Computed values

| Crystal | Symmetry | Functional | Remark | Hole effective mass (harmonic mean over directions) [m_e] |
|---|---|---|---|---|
| Mg2CuScS4 | I-42m | r2SCAN-L | - | 2.134 |
| Ba3Bi4O9 | R32 | DFT-r2SCAN | - | 0.504 |
| Li2Ba2AsBi | Ama2 | vdW-DF-C09 | - | 0.201 |
| CaS2C2O6H6 | R-3 | rev-vdW-DF2 | doubtful | 6.724 |